## Hf₃Pt [No. 223]
DFT-r2SCAN results
volume: 19.3 A^3/atom

## C₄Br₂F₆Te [No. 15], 6 GPa
rev-vdW-DF2 results
computed electronic band gap: 2.19 eV